Simulation summary

HSE06 (partly with r²SCAN force constants) + T-matrix and Boltzmann transport run on zinc oxide (ZnO), Pt incorporated on the Zn sublattice, neutral, 2 unpaired electrons, Pt relaxed off the site, averaged over directions (remark: the same calculation in r2SCAN missed its lab check; leaves out scattering by the defect's spin or reorientation) finished: concentration of defects at which the phonon thermal conductivity at 300 K falls by 10% = 4.2e+18 cm^-3, concentration of defects at which the phonon thermal conductivity at 300 K falls by 50% = 7.1e+19 cm^-3
PBEsol (partly with r²SCAN force constants) + T-matrix and Boltzmann transport run on bixbyite In2O3 (Ia-3), Co on In's site, S6-symmetric In site, charge +1, 1 unpaired electron, no free-carrier scattering (remark: the same calculation in r2SCAN missed its lab check on dopants that give free carriers; the defect's scattering is probably a little low; leaves out scattering by the defect's spin or reorientation; the change in the bonds probably reaches beyond the atoms calculated; sensitive to a small gap between the defect's levels) finished: concentration of defects at which the phonon thermal conductivity at 300 K falls by 10% = 1.7e+20 cm^-3
PBEsol (partly with r²SCAN force constants) + T-matrix and Boltzmann transport run on C (Fd-3m), Se on C's site, charge +1, 1 unpaired electron, no free-carrier scattering (remark: the same calculation in r2SCAN missed its lab check on dopants that give free carriers; leaves out scattering by the defect's spin or reorientation; from a small supercell, whose images affect the defect strongly) finished: concentration of defects at which the phonon thermal conductivity at 300 K falls by 10% = 7.5e+17 cm^-3, concentration of defects at which the phonon thermal conductivity at 300 K falls by 50% = 1.1e+19 cm^-3
r²SCAN + T-matrix and Boltzmann transport run on indium nitride (InN), vacant N lattice site, charge +1, no free-carrier scattering, averaged over directions (remark: this method missed its lab check on dopants that give free carriers; the defect's scattering is probably a little low; a lower structure may have been missed; this charge state may not be the stable one) finished: concentration of defects at which the phonon thermal conductivity at 300 K falls by 10% = 2.4e+18 cm^-3, concentration of defects at which the phonon thermal conductivity at 300 K falls by 50% = 3.8e+19 cm^-3